Simulation summary

Task: estimate the harmonic transition-state theory on rev-vdW-DF2 result for the reaction HCOOH* → HCO* + OH* on Rh(211) precovered with 1.7 (MeCp) per nm² (surface cell area 1.78 nm²) (remark: this method missed its lab check on clean surfaces' barriers; the layer has a lower arrangement that the search missed; any barrier to entering the layer is left out).
Answer: base-10 logarithm of the reaction probability per incident gas molecule at 300 °C, if not blocked by the layer 0.0